Calculated properties

Task: estimate the HSE06 result for Cu on the C site in Si2CN4 (space group Aea2).
Answer: d_min(Cu–N), q = +1 1.73 Å, Cu displacement from the ideal lattice site, charge state +1 1.36 Å, d_min(Cu–N), q = -1 1.70 Å, Cu displacement from the ideal lattice site, charge state -1 0.64 Å, d_min(Cu–N), q = -2 1.72 Å and Cu displacement from the ideal lattice site, charge state -2 0.60 Å